Computed values

Formula & Symmetry & System & Functional & Remark & Result \\
\hline
an extra Au atom in organosilicate glass (SiCOH) with one methyl group to each Si & - & charge 0, mean over cells & DD-PBE0 on r2SCAN geometries & not checked against measurements; the glass is a bond-switching model; a saddle is unconfirmed; a lower path may be missing & diffusion barrier for 10 Å of travel starting at the global-minimum site 1.11 eV \\
α-arsenic telluride & - & Ni$_{\mathrm{As}}$, on the 4i site with 6 Te neighbours at a mean 2.88 Å & HSE06 & a charge may not be stable; this method missed its lab check & q$_{max}$ (stable charge states) 1 e \\
Si2N2O & Cmc21 & P on Si's site next to P on Si's site, charge -1, spin 1/2, about C1 symmetry, nucleus: Si with 1 O at 1.63 Å and 3 N at 1.70 to 1.74 Å, 3.8 Å from the atom with the most spin & HSE06 & this charge is never the stable one; the isotropic part lacks core polarization & ²⁹Si A-tensor principal component of least magnitude -3.35 MHz; middle principal silicon-29 HFC value by magnitude -3.44 MHz; silicon-29 hyperfine interaction along the principal axis of strongest coupling -4.97 MHz \\
the reaction PF2* → PF* + F* on Al-terminated NiAl(100) & - & - & harmonic transition-state theory on optB88-vdW//rev-vdW-DF2 & the same calculation in rev-vdW-DF2 missed its lab check on barriers; further bonds break past the saddle & lg(k$_{rev}$/s⁻¹) at 300 °C, site-normalised, unit coverages 3.6 \\
step in which adsorbed RuCl4 and adsorbed H react to give adsorbed RuCl3 and adsorbed HCl on Al/Ru-terminated RuAl(110) & - & - & r2SCAN+rVV10//rev-vdW-DF2 & the same calculation in rev-vdW-DF2 missed its lab check; the energy of spin polarization is rev-vdW-DF2's; only an estimate, as no saddle converged; the slab's lower magnetic state isn't used & transition-state energy relative to the separately adsorbed reactants 2.60 eV \\
amorphous Al2O3 with 7.2 OH per nm² & - & C atom (in a molecule with no bond to the surface; bonded to 3 C and Ru; one of 3 alike) of intact adsorbed (2,4-dimethylpentadienyl)(ethylcyclopentadienyl)ruthenium, coverage 0.90 per nm² & r2SCAN ΔSCF on r2SCAN+rVV10 geometries & its lab check passed, but had no case like this; one small patch, and a learned potential made the glass; the surface is metastable, as it has a lower form & binding energy E$_{b}$ of the carbon 1s level with respect to the vacuum level of the surface without adsorbates (calibrated to one measured line) 289.88 eV \\
diamond-cubic Ge & Fd-3m & Rh on Ge's site, in its lowest form at each charge & HSE06 & - & (+/0) thermodynamic transition level above the valence band edge 0.32 eV; pressure coefficient of the (+1/0) charge transition level with respect to the valence band edge -2 meV/GPa; rate of change with pressure of E$_{C}$ − E$_{T}$ for the (+1/0) level 53 meV/GPa \\
amorphous mixed oxide of indium, gallium and zinc in the atomic proportions 1:2:1 & - & O atom (bonded to 1 In, 1 Ga and 1 Zn; 3.94 Å from the defect) at an O vacancy with two H 2.2 and 4.7 Å away (charge +2; as one H on metal and a hydroxyl; the missing O was bonded to 2 In, 1 Ga and 1 Zn; the metals nearest to the vacant site are Zn at 2.0 Å, Ga at 2.1 Å, In at 2.5 Å, In at 2.9 Å and Ga at 3.2 Å) & HSE06 on r2SCAN geometries & such values missed their lab check; a learned potential made the glass & nuclear quadrupole coupling constant C_Q of ¹⁷O 4.85 MHz \\
one Ga atom filling a monovacancy 2.2 Å beneath the Ti(0001) surface & - & - & RPBE on rescaled rev-vdW-DF2 geometries & the same calculation in rev-vdW-DF2 missed its lab check on pure metals; magnetic, but relaxed without spin & formation energy of substitutional Ga at the Ti site relative to GaH$_{3}$(g) − 3/2 H$_{2}$(g) and Ti(s) -2.03 eV; segregation energy relative to the equivalent site 4.5 Å below the surface (negative if this site is favored) 0.20 eV \\
hexagonal lanthanum oxide & #164 & V$_{\mathrm{O}}$–Zr$_{\mathrm{La}}$, charge -2, spin 3/2, on the O site with 4 La at a mean 2.39 Å, about C3v symmetry, nucleus: Zr with 3 O at 2.06 Å, part of the defect, 3.42 Å from the atom with the most spin & DD-PBE0 on HSE06 geometries & hardly checked against measurements for such a metal; the isotropic part is numerically unsure by about 3 MHz; the isotropic part lacks core polarization & ⁹¹Zr Fermi contact term A$_{iso}$ 55.5 MHz \\
polar o-Hf$_{0.5}$Zr$_{0.5}$O$_{2}$ with 12.5% of the cations replaced by Al and 3.12% of the O sites left vacant as compensation & - & clamped to the polar phase's (001) plane at 0% biaxial strain, in its own lowest orientation, one quasi-random Hf14Zr14Al4O62 cell & r2SCAN+rVV10 & the best-oriented polar phase is strongly distorted & effective CN of O 3.1; d$_{mean}$(O), bond length 2.088 angstrom \\
amorphous ternary oxide containing indium and gallium in a mole ratio of 2 to 1 & - & In atom (neighbours O at 2.10, 2.11, 2.17, 2.27 and 2.35 Å; H at 1.89 Å; nearest metal Ga at 3.16 Å; 1.89 Å from the defect) at an O vacancy holding one H (charge +1; as H on metal; the missing O was bonded to 3 In and 1 Ga; nearest metals In at 2.2 Å, In at 2.2 Å, In at 2.2 Å, Ga at 2.3 Å and Ga at 4.0 Å) & HSE06 ΔSCF on r2SCAN geometries & not checked against measurements; a learned potential made the glass; without the cell's charged background, about 0.2 eV higher per unit of positive charge & ΔE$_{B}$(In 3d) with respect to the pristine-film In average 0.02 eV \\